Compound & Space group & Method & Result \\
\hline
Sr2CoZnO2S2 & P3m1 & r2SCAN & magnetic moment 0.4 μ_B/atom \\
MgRePd6 & I4mm & PET-OMat-S (machine-learned potential) & E_form -0.2 eV atom⁻¹ \\